Mo(CO)4 adsorbed on Mo(321) by r2SCAN+rVV10//rev-vdW-DF2 (remark: the same calculation in rev-vdW-DF2 missed its lab check) => formation energy (reference phases: Mo(s), CH4(g), H2O(g), H2(g)) 3.35 eV
SiHN(CH3)2 adsorbed on Co/Si-terminated CoSi2(110) by r2SCAN+rVV10//rev-vdW-DF2 (remark: the same calculation in rev-vdW-DF2 missed its lab check) => formation energy (gas-phase reference states: CH4, NH3, SiH4, H2) 0.56 eV
N on O's site in amorphous In-Ga-Zn oxide (In:Ga:Zn = 4:1:1), at an O site originally bonded to Ga at 1.98 Å, Zn at 2.05 Å, In at 2.11 Å, In at 2.21 Å, Fermi level at the conduction band minimum, against ½N2 and ½O2 by DFT-HSE06 (remark: a learned potential made the glass; not checked against measurements, and a related check on crystals missed; a single hole may be bound too weakly; one site in one model; may include the glass's own relaxation) => E_f (q = 0) 4.99 eV
a Si vacancy near the interface of HfO2 on Si(001), 4.6 Å into the Si from interface 1, the upper (001) face of Si against HfO2, at a site bonded to 4 Si, Fermi level at the VBM of Si, against Si by DFT-HSE06 (remark: one site in one model; the defect moves or rebonds away from this site; not checked against measurements) => E_f (q = 0) 2.37 eV, E_f (q = -2) 4.56 eV
nitrogen-on-oxygen substitutional defect in InGaZnO4 (amorphous), at an O site originally bonded to Ga at 1.88 Å, Zn at 2.06 Å, Ga at 2.15 Å, In at 2.18 Å, Fermi level at the conduction band minimum, against ½N2 and ½O2 by DFT-HSE06 (remark: a learned potential made the glass; not checked against measurements, and a related check on crystals missed; a single hole may be bound too weakly; one site in one model; may include the glass's own relaxation) => E_f (q = 0) 4.57 eV
NH2* on O-precovered Ru(0001), 7.9 O nm⁻², simulation cell of 1.02 nm² in the surface plane by RPBE//rev-vdW-DF2 (remark: the same calculation in rev-vdW-DF2 missed its lab check on clean surfaces) => formation energy (reference species: NH3(g), H2(g)) 0.13 eV, adsorption energy relative to that on the clean surface (positive = destabilized) 0.31 eV
MoO adsorbed on (112)-oriented, Si-terminated tetragonal MoSi2 after prior adsorption of 12.1 O atoms/nm², simulation cell of 1.24 nm² in the surface plane by rev-vdW-DF2 (remark: this method missed its lab check on clean surfaces; the surface itself rearranges; the layer rearranges into a higher form than its reference, and a lower one may exist; an adsorbed atom has sunk below the surface; the layer has a lower arrangement that the search missed; may include a further rebuilding of the surface) => formation energy referenced to solid Mo and gas-phase H2O and H2 0.83 eV, adsorption energy relative to that on the clean surface (positive = destabilized) 1.45 eV
Ni(dmap) adsorbed on Ni/Si-terminated NiSi(010) (axes b < a < c), dmap: 1-dimethylamino-2-propoxide by r2SCAN+rVV10//rev-vdW-DF2 (remark: the same calculation in rev-vdW-DF2 missed its lab check) => formation energy referenced to solid Ni and gas-phase CH4, H2O, NH3 and H2 1.85 eV
BO adsorbed on Ni-terminated δ-Ni2Si(100) (axes b < a < c) by rev-vdW-DF2 (remark: this method missed its lab check) => formation energy relative to BH3(g), H2O(g) and H2(g) -2.12 eV
Al(CH2CHCH2)(C2H5)(ads) on NiAl(110) with Al/Ni termination by r2SCAN+rVV10//rev-vdW-DF2 (remark: the same calculation in rev-vdW-DF2 missed its lab check) => formation energy referenced to solid Al and gas-phase CH4 and H2 3.64 eV
substitutional nitrogen impurity (N_O) in an amorphous oxide of Ga and Zn in the atomic ratio 2:1, at an O site with original Ga–O bond lengths of 1.84, 1.86 and 1.89 Å, E_F at the CBM, referenced to ½N2 and ½O2 by DD-PBE0 (remark: a learned potential made the glass; not checked against measurements, and a related check on crystals missed; a single hole may be bound too weakly; one site in one model) => E_f (q = 0) 4.56 eV
Al(acac)(CH3)* on Rh(211), acac: acetylacetonate by r2SCAN+rVV10//rev-vdW-DF2 (remark: the same calculation in rev-vdW-DF2 missed its lab check; the slab's lower magnetic state isn't used) => formation energy (reference phases: Al(s), CH4(g), H2O(g), H2(g)) 1.23 eV
Ir(CH3C(O)CC(CH3)O)(acac)2 adsorbed on Ir(111) precovered with 15.5 Si per nm², 1.61 nm² cell, acac: acetylacetonate by r2SCAN+rVV10//rev-vdW-DF2 (remark: the same calculation in rev-vdW-DF2 missed its lab check on clean surfaces; an adsorbed state may be short-lived) => formation energy (reference phases: Ir(s), CH4(g), H2O(g), H2(g)) 15.70 eV
interstitial O in amorphous In-Zn-O with an In/Zn atomic ratio of 2/1, at a site where it rests at charge 0 as a peroxide ion, with O bonded to In at 2.26 Å, In at 2.31 Å, In at 2.34 Å, and O bonded to In at 2.22 Å, In at 2.33 Å, Zn at 2.47 Å, Fermi level at the conduction band minimum, against ½O2 by DFT-HSE06 (remark: a learned potential made the glass; not checked against measurements, and a related check on crystals missed; one site in one model) => E_f (q = 0) 0.54 eV, E_f (q = -2) -0.71 eV
nitrogen-on-oxygen substitutional defect in Ga2O3 (amorphous), O site, host d(O–Ga) = 1.86, 1.94, 2.05, 2.08 Å, E_F = E_CBM, μ = ½E(N2) and ½E(O2) by DFT-r2SCAN (remark: a learned potential made the glass; not checked against measurements, and a related check on crystals missed; a single hole may be bound too weakly; one site in one model) => E_f (q = 0) 4.60 eV
CH2C(CH2)C(CH)CH* on mixed Ru/Si-terminated RuSi(110) (CsCl structure) by optB88-vdW//rev-vdW-DF2 (remark: the same calculation in rev-vdW-DF2 missed its lab check; the surface itself rearranges) => formation energy (reference species: CH4(g), H2(g)) 6.88 eV
CH3C(C)O on Cu(111) by optB88-vdW//rev-vdW-DF2 (remark: the same calculation in rev-vdW-DF2 missed its lab check) => formation energy relative to CH4(g), H2O(g) and H2(g) 4.46 eV
an O vacancy near the interface of amorphous HfO2 on amorphous InGaZn4O7, 5.4 Å into the amorphous HfO2 from interface 1, at a site bonded to 3 Hf, Fermi level at the VBM of amorphous InGaZn4O7, against O2 molecules by HISS (remark: one site in one model; not checked against measurements) => E_f (q = +1) 3.13 eV, E_f (q = 0) 7.20 eV
Ta(NH2)Cl2 adsorbate on an ε-TaN(10-11) slab with N termination by RPBE//rev-vdW-DF2 (remark: the same calculation in rev-vdW-DF2 missed its lab check) => formation energy (reference phases: Ta(s), HCl(g), NH3(g), H2(g)) -3.99 eV
N on O's site in amorphous In2O3, at an O site originally bonded to In at 2.09 Å, In at 2.10 Å, In at 2.17 Å, Fermi level at the conduction band minimum, against ½N2 and ½O2 by HSE06 (relaxed in HSE06) (remark: a learned potential made the glass; not checked against measurements, and a related check on crystals missed; one site in one model) => E_f (q = +1) 5.51 eV, E_f (q = 0) 4.43 eV, E_f (q = -1) 4.71 eV
SiHCl2 adsorbed on Si-terminated C54-TiSi2(111) precovered with 3.7 N(CH3)2 per nm², 1.36 nm² cell by r2SCAN+rVV10//rev-vdW-DF2 (remark: the same calculation in rev-vdW-DF2 missed its lab check on clean surfaces; the layer rearranges into a higher form than its reference, and a lower one may exist) => formation energy relative to HCl(g), SiH4(g) and H2(g) -2.04 eV, adsorption energy relative to that on the clean surface (positive = destabilized) 0.26 eV
H2O/2OH defect from one additional water molecule in amorphous In-Ga-Zn-O (cation composition 3:1:1), at a site beside a void where it rests at charge 0 as two hydroxyls, with O bonded to Ga at 1.89 Å, In at 2.23 Å, and O bonded to Ga at 1.97 Å, In at 2.23 Å, Fermi level at the conduction band minimum, against water vapour by HISS (remark: a learned potential made the glass; not checked against measurements, and a related check on crystals missed; without dispersion; one site in one model) => E_f (q = 0) -0.89 eV
vacant N site near the junction of Si4O5N2 with the (001) surface of Si, 3.7 Å inside amorphous Si4O5N2 from interface 2, site with 3 bonds to Si, E_F set at E_V of Si, exchange with N2 molecules by DFT-HSE06 (remark: one site in one model; the defect moves or rebonds away from this site; not checked against measurements) => E_f (q = +1) 3.15 eV
vacant O site near the boundary between non-crystalline HfO2 and non-crystalline InGaZnO4, d = 6.4 Å from interface 1 into a-InGaZnO4, first shell 1 Ga / 2 In / 1 Zn, E_F = E_V (a-InGaZnO4), μ ref. O2 molecule by DFT-r2SCAN (remark: one site in one model; the defect moves or rebonds away from this site; not converged with the cell's size; a lower structure may be missing; not checked against measurements) => E_f (q = +2) -0.42 eV
CH2N adspecies on the Si termination of Mo5Si3(110) by optB88-vdW//rev-vdW-DF2 (remark: the same calculation in rev-vdW-DF2 missed its lab check) => formation energy relative to CH4(g), NH3(g) and H2(g) 0.56 eV
vacant O site near the junction of SiO2 with the (001) surface of Si, 5.4 Å inside amorphous SiO2 from interface 2, site with 2 bonds to Si, E_F set at E_V of Si, exchange with O2 molecules by DFT-HSE06 (remark: one site in one model; not checked against measurements) => E_f (q = 0) 4.83 eV
H interstitial near the nitrided SiO2/4H-SiC interface on the polar faces, 2.1 Å into the 4H-SiC from interface 2, the C face, (000-1), of 4H-SiC against nitrided SiO2, bonded to 1 C at charge +1, bonded to 1 C at charge -1, Fermi level at the VBM of 4H-SiC, against H2 molecules by DFT-HSE06 (remark: one site in one model; not checked against measurements) => E_f (q = +1) -0.35 eV, E_f (q = 0) 0.93 eV, E_f (q = -1) 2.49 eV
near-interface Si vacancy in SiO2/Si0.75Ge0.25(110) with the Si0.75Ge0.25 strained to match Si, 4.5 Å into the Si0.75Ge0.25 from interface 2, at a site bonded to 1 Ge + 3 Si, Fermi level at the VBM of Si0.75Ge0.25, against Si by DFT-r2SCAN (remark: one site in one model; not checked against measurements) => E_f (q = +1) 3.80 eV, E_f (q = -1) 3.69 eV
CCCC adsorbed on Si-terminated NiSi2(111) by RPBE//rev-vdW-DF2 (remark: the same calculation in rev-vdW-DF2 missed its lab check; the surface itself rearranges) => formation energy (reference species: CH4(g), H2(g)) 9.81 eV
interstitial O in amorphous In-Ga-O with an In/Ga atomic ratio of 3/1, peroxide dumbbell when relaxed at charge 0, O–Ga 2.07 Å and O–In 2.25/2.61 Å at one end, O–In 2.05/2.19 Å at the other, ε_F at CBM, vs. ½O2 by DFT-HSE06 (remark: a learned potential made the glass; not checked against measurements, and a related check on crystals missed; one site in one model) => E_f (q = 0) 1.04 eV, E_f (q = -2) 0.05 eV
interstitial F in amorphous Ga-Zn-O with an Ga/Zn atomic ratio of 5/1, fluoride site in the -1 state, F bound to 2 Ga (1.93, 2.18 Å), E_F at the CB edge, ref. ½F2 by DFT-r2SCAN (remark: a learned potential made the glass; not checked against measurements; one site in one model) => E_f (q = -1) -3.50 eV
self-trapped holes (a peroxide at charge +2) in amorphous In-Ga-Zn oxide (In:Ga:Zn = 3:1:2), mean over sites at the top of the valence band, Fermi level at the conduction band minimum, against the perfect film by DFT-HSE06 (remark: a learned potential made the glass; not checked against measurements, and a related check on crystals missed) => E_f (q = +2) 2.51 eV